Simulation summary

Within r2SCAN+rVV10, the reaction HBr(g) → Br(surface) + 1/2 H2(g) on initially bare Ru(0001), after adsorbing 11.9 Br per nm² (0.76 nm² cell) (remark: this method missed its lab check; a rebuilt layer, which a real surface needn't reach) is found to have a mean ΔE_rxn from zero up to this coverage of -1.09 eV. Within rev-vdW-DF2//r2SCAN+rVV10, the reaction 1/2 Br2(g) → Br(surface) on initially unpassivated iridium (111) surface with bromine adsorbed to an areal density of 15.7 atoms/nm² (0.76 nm² supercell) (remark: r2SCAN+rVV10 missed its lab check; a rebuilt layer, which a real surface needn't reach) is found to have a mean ΔE_rxn from zero up to this coverage of -0.92 eV and a ΔE_r averaged over the coverage interval starting at 11.8 nm⁻² and ending at this coverage of -0.38 eV. Within rev-vdW-DF2//r2SCAN+rVV10, the reaction 1/2 N2(g) → N(surface) on initially unpassivated nickel (100) surface with nitrogen adsorbed to an areal density of 12.5 atoms/nm² (0.96 nm² supercell) (remark: r2SCAN+rVV10 missed its lab check; a lower structure may exist; a rebuilt layer, which a real surface needn't reach; its electronic state is in doubt; the slab may be too thin) is found to have a mean ΔE_rxn from zero up to this coverage of -0.52 eV and a ΔE_r averaged over the coverage interval starting at 8.3 nm⁻² and ending at this coverage of 0.25 eV. Within r2SCAN+rVV10, the reaction HCl(g) → Cl(surface) + 1/2 H2(g) on initially unpassivated silver (100) surface with chlorine adsorbed to an areal density of 0.8 atoms/nm² (1.33 nm² supercell) (remark: this method missed its lab check) is found to have a mean ΔE_rxn from zero up to this coverage of -1.21 eV. Within r2SCAN+rVV10, the reaction S(g) → S(surface) on initially bare Cu(110), after adsorbing 1.4 S per nm² (0.72 nm² cell) (remark: this method missed its lab check) is found to have a mean ΔE_rxn from zero up to this coverage of -5.20 eV. The reaction O(surface) + 2 HF(g) → 2 F(surface) + H2O(g) on initially clean wurtzite ZnO (10-10) with 4.5 O per nm² replaced by F at 2 F per O (1.34 nm² supercell) was studied in RPBE//r2SCAN+rVV10 (remark: not checked against measurements), where its mean ΔE_rxn from zero up to this coverage equals -1.22 eV and its ΔE_r averaged over the coverage interval starting at 3.0 nm⁻² and ending at this coverage equals -0.92 eV. The reaction O(surface) + Cl2(g) → 2 Cl(surface) + 1/2 O2(g) on bare HfO2(001) (monoclinic, rearranged, 2.8 O replaced per nm², 2 Cl added per O removed) (1.05 nm² supercell) was studied in HSE06//r2SCAN+rVV10 (remark: not checked against measurements; a rebuilt layer, which a real surface needn't reach), where its mean ΔE_rxn from zero up to this coverage equals -0.98 eV. The reaction 1/2 Cl2(g) → Cl(surface) on TiN(111), with a full layer of O in the places of the next N, after adsorbing 6.5 Cl per nm² (0.93 nm² cell) was studied in rev-vdW-DF2//r2SCAN+rVV10 (remark: not checked against measurements; a rebuilt layer, which a real surface needn't reach), where its mean ΔE_rxn from zero up to this coverage equals -1.47 eV and its ΔE_r averaged over the coverage interval starting at 3.2 nm⁻² and ending at this coverage equals -1.02 eV. Within r2SCAN+rVV10, the reaction H(surface) + 1/2 F2(g) → F(surface) + 1/2 H2(g) on Si(110), with one H on each top Si atom, after replacing 7.2 H per nm² by F (1.25 nm² cell) (remark: this method missed its lab check on metals) is found to have a mean ΔE_rxn from zero up to this coverage of -3.79 eV. Within rev-vdW-DF2//r2SCAN+rVV10, the reaction Br(g) → Br(surface) on initially unpassivated gold (100) surface with bromine adsorbed to an areal density of 8.9 atoms/nm² (1.34 nm² supercell) (remark: r2SCAN+rVV10 missed its lab check; a rebuilt layer, which a real surface needn't reach) is found to have a mean ΔE_rxn from zero up to this coverage of -2.16 eV. Within RPBE//r2SCAN+rVV10, the reaction S(g) → S(surface) on initially unpassivated aluminum (111) surface with sulfur adsorbed to an areal density of 14.5 atoms/nm² (0.83 nm² supercell) (remark: r2SCAN+rVV10 missed its lab check; a rebuilt layer, which a real surface needn't reach) is found to have a mean ΔE_rxn from zero up to this coverage of -4.43 eV. Within HSE06//r2SCAN+rVV10, the reaction 1/2 H2(g) → H(surface) on initially bare AlN(10-10), after adsorbing 2.2 H per nm² (0.93 nm² cell) (remark: not checked against measurements) is found to have a mean ΔE_rxn from zero up to this coverage of -0.85 eV. Within RPBE//r2SCAN+rVV10, the reaction HF(g) → F(surface) + 1/2 H2(g) on germanium (100) surface, initially bare with p(2×2) buckled dimers, with 1.6 × 10¹⁴ F atoms/cm² adsorbed (1.28 nm² supercell) (remark: r2SCAN+rVV10 missed its lab check on metals) is found to have a mean ΔE_rxn from zero up to this coverage of -0.68 eV. Within HSE06//r2SCAN+rVV10, the reaction O(surface) + 2 HF(g) → 2 F(surface) + H2O(g) on rearranged surface-fluorinated m-ZrO2(-111) slab bearing F, with a further 2 F substituted for each of 0.8 O atoms per nm² (1.33 nm² supercell) (remark: not checked against measurements; a rebuilt layer, which a real surface needn't reach) is found to have a mean ΔE_rxn from zero up to this coverage of -0.90 eV. The reaction Cl(surface) + HF(g) → F(surface) + HCl(g) on Si0.5Ge0.5(100)-(2×1) with one Cl per dimer atom, after F substitution of 6.5 Cl per nm² (1.23 nm² supercell) was studied in rev-vdW-DF2//r2SCAN+rVV10 (remark: r2SCAN+rVV10 missed its lab check on metals; a rebuilt layer, which a real surface needn't reach; one random arrangement of the alloy), where its mean ΔE_rxn from zero up to this coverage equals -0.15 eV and its ΔE_r averaged over the coverage interval starting at 4.9 nm⁻² and ending at this coverage equals -0.23 eV. The reaction N(surface) + 3/2 F2(g) → 3 F(surface) + 1/2 N2(g) on rearranged form of amorphous Si3N4 with F and NH, after replacing 0.9 N per nm² by 3 F each (1.16 nm² supercell) was studied in RPBE//r2SCAN+rVV10 (remark: not checked against measurements; its edge-sharing tetrahedra may be unusually reactive; one patch of a glass that a learned potential made), where its mean ΔE_rxn from zero up to this coverage equals -11.18 eV. The reaction OH(surface) + 1/2 Br2(g) → Br(surface) + 1/2 O2(g) + 1/2 H2(g) on hydroxylated α-Al2O3(0001) (15.3 nm⁻² bridging OH) with 10.2 nm⁻² of the OH exchanged for Br (1.37 nm² supercell) was studied in rev-vdW-DF2//r2SCAN+rVV10 (remark: not checked against measurements; a rebuilt layer, which a real surface needn't reach), where its mean ΔE_rxn from zero up to this coverage equals 2.44 eV. Within rev-vdW-DF2//r2SCAN+rVV10, the reaction Cl(g) → Cl(surface) on monolayer MoS2, after adsorbing 11.5 Cl per nm² (1.40 nm² cell) (remark: not checked against measurements; a rebuilt layer, which a real surface needn't reach) is found to have a mean ΔE_rxn from zero up to this coverage of -1.41 eV. Within r2SCAN+rVV10, the reaction O(surface) + 2 HCl(g) → 2 Cl(surface) + H2O(g) on initially bare MgO(100), after replacing 2.8 O per nm² by 2 Cl each (1.41 nm² cell) (remark: not checked against measurements; a rebuilt layer, which a real surface needn't reach) is found to have a mean ΔE_rxn from zero up to this coverage of -1.21 eV and a ΔE_r averaged over the coverage interval starting at 0.7 nm⁻² and ending at this coverage of -1.32 eV. The reaction OH(surface) + HCl(g) → Cl(surface) + H2O(g) on hydroxylated bixbyite In2O3(111) surface bearing 3.4 bridging OH/nm², after 1.1 OH/nm² were substituted by Cl (1.78 nm² supercell) was studied in HSE06//r2SCAN+rVV10 (remark: not checked against measurements), where its mean ΔE_rxn from zero up to this coverage equals -1.03 eV and its ΔE_r averaged over the coverage interval starting at 0.6 nm⁻² and ending at this coverage equals -1.01 eV. Within RPBE//r2SCAN+rVV10, the reaction F(g) → F(surface) on clean GaN(10-10) surface after uptake of 12.2 F atoms/nm² (0.99 nm² supercell) (remark: not checked against measurements; a rebuilt layer, which a real surface needn't reach) is found to have a mean ΔE_rxn from zero up to this coverage of -3.95 eV. Within r2SCAN+rVV10, the reaction O(g) → O(surface) on initially unpassivated tungsten (110) surface with oxygen adsorbed to an areal density of 4.7 atoms/nm² (0.85 nm² supercell) (remark: this method missed its lab check) is found to have a mean ΔE_rxn from zero up to this coverage of -7.36 eV. Within rev-vdW-DF2//r2SCAN+rVV10, the reaction OH(surface) + HCl(g) → Cl(surface) + H2O(g) on hydroxylated anatase TiO2(001) (4.7 terminal OH nm⁻²) after exchange of 3.1 OH nm⁻² for Cl (1.28 nm² supercell) (remark: not checked against measurements) is found to have a mean ΔE_rxn from zero up to this coverage of -0.03 eV and a ΔE_r averaged over the coverage interval starting at 1.6 nm⁻² and ending at this coverage of -0.01 eV. The reaction Cl(g) → Cl(surface) on initially unpassivated molybdenum (100) surface with chlorine adsorbed to an areal density of 1.3 atoms/nm² (0.79 nm² supercell) was studied in RPBE//r2SCAN+rVV10 (remark: r2SCAN+rVV10 missed its lab check; a rebuilt layer, which a real surface needn't reach; r2SCAN+rVV10's magnetism here may be an artefact), where its mean ΔE_rxn from zero up to this coverage equals -4.15 eV.